Simulation summary

Within HSE06, orthorhombic AsBaCaMgP (Cmc21, No. 36) is found to have a calculated energy gap of 1.31 eV.